Computed values

## reaction Rh(C2H4)2(Cp)* → Rh(C2H4)2* + (Cp)* on Rh(111) precovered with 1.3 (Cp) per nm², A = 1.57 nm²
harmonic transition-state theory on rev-vdW-DF2 results
remark: this method missed its lab check on clean surfaces' barriers; the path may rise further; any barrier to entering the layer is left out; only an estimate, as no saddle converged; may be too fast, as any rise to the separated fragments isn't counted
log10 of the probability of reaction per impinging gas molecule at 300 °C, provided the layer does not block it: 0.0

## HCHO* → HCO* + H* on ethylbenzene-precovered Mo(110) (1.7 molecules/nm²), 1.75 nm² cell, PhEt: ethylbenzene
harmonic transition-state theory on RPBE//rev-vdW-DF2 results
remark: the search may have missed a lower arrangement of the layer; any barrier to entering the layer is left out
log10 of the probability of reaction per impinging gas molecule at 300 °C, provided the layer does not block it: 0.0

## SiH₄* dissociation into SiH₃* and H* on the Si-terminated (112) surface of tetragonal WSi₂ with 6.4 preadsorbed Br atoms per nm², A = 1.24 nm²
harmonic transition-state theory on r2SCAN+rVV10//rev-vdW-DF2 results
remark: the same calculation in rev-vdW-DF2 missed its lab check on clean surfaces' barriers; the layer has a lower arrangement that the search missed; the surface itself rearranges
log10 of the probability of reaction per impinging gas molecule at 300 °C, provided the layer does not block it: -8.8

## reaction Ru(cymene)(tmm)* → Ru(cymene)* + tmm* on Ru(0001) precovered with 7.5 CO per nm², 1.59 nm² cell, cymene: p-cymene, tmm: trimethylenemethane
harmonic transition-state theory on optB88-vdW//rev-vdW-DF2 results
remark: the same calculation in rev-vdW-DF2 missed its lab check on clean surfaces' barriers; the path may rise further; any barrier to entering the layer is left out; only an estimate, as no saddle converged; may be too fast, as any rise to the separated fragments isn't counted
log10 of the probability of reaction per impinging gas molecule at 300 °C, provided the layer does not block it: -0.7

## reaction PtCl2(CO)2* → PtCl2(CO)* + CO* on Si-terminated PtSi(011) (axes b < a < c) precovered with 5.7 I per nm², A = 1.58 nm²
harmonic transition-state theory on RPBE//rev-vdW-DF2 results
remark: the surface itself rearranges; the layer rearranges into a higher form than its reference, and a lower one may exist; getting through the layer probably has a higher barrier; only an estimate, as no saddle converged; may be too fast, as any rise to the separated fragments isn't counted
log10 of the probability of reaction per impinging gas molecule at 300 °C, provided the layer does not block it: -30.0

## dissociation of adsorbed Si₂H₆ into 2 SiH₃* on Si-terminated TaSi₂(10-12) precovered with 7.9 CH₃O nm⁻², A = 1.53 nm²
harmonic transition-state theory on optB88-vdW//rev-vdW-DF2 results
remark: the same calculation in rev-vdW-DF2 missed its lab check on clean surfaces' barriers; the layer has a lower arrangement that the search missed; the surface itself rearranges; counts from the reactant's rearranged layer; the top may be too high, as its layer is in a higher form than the reactant's; the search may have missed a lower arrangement of the layer; may include a further rebuilding of the surface; any barrier to entering the layer is left out
log10 of the probability of reaction per impinging gas molecule at 300 °C, provided the layer does not block it: -20.9

## Al(C₂H₅)₃* → Al(C₂H₅)₂* + C₂H₅* over IrAl(110) terminated by Al and Ir, CH₂CHCH₂ precoverage 2.9 nm⁻², A = 1.02 nm²
harmonic transition-state theory on r2SCAN+rVV10//rev-vdW-DF2 results
remark: the same calculation in rev-vdW-DF2 missed its lab check on clean surfaces' barriers; the barrier may be too high, as the path starts above the reactants' lowest state; the layer rearranges into a higher form than its reference, and a lower one may exist; no saddle was found on the path; may be too fast, as any rise to the separated fragments isn't counted
log10 of the probability of reaction per impinging gas molecule at 300 °C, provided the layer does not block it: -5.0

## reaction AlH3(N(CH3)3)* → AlH2(N(CH3)3)* + H* on Al-terminated γ-TiAl(110) precovered with 7.3 Br per nm², A = 1.37 nm²
harmonic transition-state theory on optB88-vdW//rev-vdW-DF2 results
remark: the same calculation in rev-vdW-DF2 missed its lab check on clean surfaces' barriers; the layer has a lower arrangement that the search missed; the surface itself rearranges; counts from the reactant's rearranged layer; the top may be too high, as its layer is in a higher form than the reactant's; may include a further rebuilding of the surface; any barrier to entering the layer is left out; may be too fast, as any rise to the separated fragments isn't counted
log10 of the probability of reaction per impinging gas molecule at 300 °C, provided the layer does not block it: 0.0

## the reaction Ir(MeCp)(cod)* → Ir(MeCp)* + cod* on Ir(111) precovered with 5.6 NH per nm², 1.61 nm² cell, cod: 1,5-cyclooctadiene
harmonic transition-state theory on RPBE//rev-vdW-DF2 results
remark: the layer has a lower arrangement that the search missed; the search may have missed a lower arrangement of the layer; the path may rise further; only an estimate, as no saddle converged; may be too fast, as any rise to the separated fragments isn't counted
log10 of the probability of reaction per impinging gas molecule at 300 °C, provided the layer does not block it: -29.7

## the reaction NiCp2* → Ni(cyclo[CCHCHCHCH])(Cp)* + H* on Ni/Si-terminated NiSi(111) precovered with 3.9 I per nm², 1.54 nm² cell
harmonic transition-state theory on RPBE//rev-vdW-DF2 results
remark: any barrier to entering the layer is left out; may be too fast, as any rise to the separated fragments isn't counted
log10 of the probability of reaction per impinging gas molecule at 300 °C, provided the layer does not block it: -16.7

## reaction Ru(dmbd)(CO)3* → Ru(CO)3* + dmbd* on Al-terminated RuAl(100) precovered with 14.9 Al per nm², 1.61 nm² cell, dmbd: 2,3-dimethylbutadiene
harmonic transition-state theory on optB88-vdW//rev-vdW-DF2 results
remark: the same calculation in rev-vdW-DF2 missed its lab check on clean surfaces' barriers; the barrier may be far too high, as the path may not begin at the reactant's lowest pose; the layer is metastable; only an estimate, as no saddle converged; may be too fast, as any rise to the separated fragments isn't counted; further bonds break past the saddle
reactive sticking coefficient at 300 °C (log10): 0.0

## the reaction Al(C2H5)3* → Al(C2H5)2* + C2H5* on Al-terminated Al3Ti(110) precovered with 2.9 N(CH3)2 per nm², 1.4 nm² cell
harmonic transition-state theory on RPBE//rev-vdW-DF2 results
remark: any barrier to entering the layer is left out; may be too fast, as any rise to the separated fragments isn't counted
log10 of the probability of reaction per impinging gas molecule at 300 °C, provided the layer does not block it: -23.1

## reaction CoCp2* → Co(cyclo[CCHCHCHCH])(Cp)* + H* on Co/Si-terminated CoSi(100) precovered with 3.8 I per nm², A = 1.56 nm²
harmonic transition-state theory on rev-vdW-DF2 results
remark: this method missed its lab check on clean surfaces' barriers; the search may have missed a lower arrangement of the layer; any barrier to entering the layer is left out; may be too fast, as any rise to the separated fragments isn't counted
log10 of the probability of reaction per impinging gas molecule at 300 °C, provided the layer does not block it: 0.0

## reaction Al(CH3)2(Cp)* → Al(CH3)(Cp)* + CH3* on Al-terminated NiAl(100)
harmonic transition-state theory on optB88-vdW//rev-vdW-DF2 results
remark: the same calculation in rev-vdW-DF2 missed its lab check on barriers
reactive sticking coefficient at 300 °C (log10): 0.0

## the reaction RhF6* → RhF5* + F* on Si-terminated MnP-type RhSi(011) (axes b < a < c) precovered with 12.6 Si per nm², 1.58 nm² cell
harmonic transition-state theory on rev-vdW-DF2 results
remark: this method missed its lab check on clean surfaces' barriers; the surface itself rearranges; the layer rearranges into a higher form than its reference, and a lower one may exist; the search may have missed a lower arrangement of the layer; no saddle was found on the path; may be too fast, as any rise to the separated fragments isn't counted; further bonds break past the saddle
reactive sticking coefficient at 300 °C (log10): 0.0

## elementary step Si₂H₆* → 2 SiH₃* on a C54-TiSi₂(111) slab with Si termination and 10.3 CH₃/nm² precoverage, A = 1.36 nm²
harmonic transition-state theory on r2SCAN+rVV10//rev-vdW-DF2 results
remark: the same calculation in rev-vdW-DF2 missed its lab check on clean surfaces' barriers; the layer has a lower arrangement that the search missed; the barrier may be too high, as the path starts above the reactants' lowest state; the surface itself rearranges; the program warned about an electronic state; counts from the reactant's rearranged layer; the top may be too high, as its layer is in a higher form than the reactant's; may include a further rebuilding of the surface; the barrier may be too low, as DFT didn't follow the whole path
log10 of the probability of reaction per impinging gas molecule at 300 °C, provided the layer does not block it: -27.5

## Co(CH₂CHCH₂)(CO)₃(ads) → Co(CH₂CHCH₂)(CO)₂(ads) + CO(ads) on CoSi₂(111) (Si termination, Co precoverage 6.1 nm⁻²), A = 1.49 nm²
harmonic transition-state theory on rev-vdW-DF2 results
remark: this method missed its lab check on clean surfaces' barriers; the barrier may be far too high, as the path may not begin at the reactant's lowest pose; may be too fast, as any rise to the separated fragments isn't counted
reactive sticking coefficient at 300 °C (log10): 0.0

## reaction CO* → C* + O* on Al/Co-terminated CoAl(110) precovered with 6.6 O per nm², A = 0.91 nm²
harmonic transition-state theory on optB88-vdW//rev-vdW-DF2 results
remark: the same calculation in rev-vdW-DF2 missed its lab check on clean surfaces' barriers; any barrier to entering the layer is left out
log10 of the probability of reaction per impinging gas molecule at 300 °C, provided the layer does not block it: 0.0

## reaction SiH3N(CH3)2* → N(CH3)2* + SiH3* on Ni-terminated δ-Ni2Si(100) (axes b < a < c) precovered with 5.7 CO per nm², A = 1.05 nm²
harmonic transition-state theory on rev-vdW-DF2 results
remark: this method missed its lab check on clean surfaces' barriers; the layer rearranges into a higher form than its reference, and a lower one may exist; only an estimate, as no saddle converged; may be too fast, as any rise to the separated fragments isn't counted
log10 of the probability of reaction per impinging gas molecule at 300 °C, provided the layer does not block it: -0.3

## reaction Cu(dmap)2* → Cu(dmap)* + dmap* on Al-terminated θ-CuAl2(001) precovered with 5.5 C2H5 per nm², 1.83 nm² cell, dmap: 1-dimethylamino-2-propoxide
harmonic transition-state theory on RPBE//rev-vdW-DF2 results
remark: the surface itself rearranges; the layer rearranges into a higher form than its reference, and a lower one may exist; any barrier to entering the layer is left out; may be too fast, as any rise to the separated fragments isn't counted
log10 of the probability of reaction per impinging gas molecule at 300 °C, provided the layer does not block it: -41.1

## the reaction SiHCl3* → SiHCl2* + Cl* on Si-terminated tetragonal MoSi2(112) precovered with 16.9 Si per nm², 1.24 nm² cell
harmonic transition-state theory on r2SCAN+rVV10//rev-vdW-DF2 results
remark: the same calculation in rev-vdW-DF2 missed its lab check on clean surfaces' barriers; the layer has a lower arrangement that the search missed; the surface itself rearranges; counts from the reactant's rearranged layer; the top may be too high, as its layer is in a higher form than the reactant's
reactive sticking coefficient at 300 °C (log10): -6.0